DFT results

Calculations on TaAlW6 (space group No. 123) with LAK yield a cell volume per atom of 16.3 Å3/atom.